When CuScOS (space group R3̄m, rhombohedral) is calculated with r²SCAN (remark: without LO-TO splitting), the maximum zone-center phonon frequency (no LO-TO splitting) is 514 1/cm.

When tavorite LiFe(SO₄)F (space group P1̄, triclinic) is calculated with r2SCAN+U (remark: without LO-TO splitting), the maximum zone-center phonon frequency (no LO-TO splitting) is 1186 1/cm.

When MgMnO₃ (space group Pnma, orthorhombic) is calculated with r2SCAN+U (remark: without LO-TO splitting), the maximum zone-center phonon frequency (no LO-TO splitting) is 752 1/cm.

When CuMg(SeO4)2 (space group P21/c) is calculated with r²SCAN (remark: without LO-TO splitting), the maximum zone-center phonon frequency (no LO-TO splitting) is 942 1/cm.